Computed values

At the PBEsol ΔSCF on r²SCAN geometries level, a S dopant on a C site paired with a Si-on-C antisite defect in 4H-SiC (space group P6_3mc) (4H polytype, charge +2, on the C site with 4 Si at 1.89 Å, atom: S with 4 Si at 2.16 to 2.21 Å, part of the defect) (remark: such values missed their lab check, which had only other elements) shows a S 2p core-level binding energy shift relative to substitutional S on the C site in charge state +2 of -0.08 eV.